Simulation summary

| formula | symmetry | case | functional | remark | result |
|---|---|---|---|---|---|
| orthorhombic perovskite PZO | Pbam | Na_i defect | DFT-r2SCAN | this charge state isn't settled | d_min(Na–O), q = -1 2.18 Å |
| ordered inverse spinel zinc orthostannate | P4_122 | Na_Sn defect | DD-RSH-CAM | this charge state isn't settled | d_min(Na–O), q = +3 2.19 Å; displacement of Na from the lattice site in charge state +3 2.16 Å; d_min(Na–O), q = +1 2.11 Å; displacement of Na from the lattice site in charge state +1 0.31 Å; d_min(Na–O), q = 0 2.15 Å; displacement of Na from the lattice site in charge state 0 0.27 Å |